Calculated properties

HSEsol predicts that a 2D form of GaAlPBr has an electron affinity of 4.83 eV.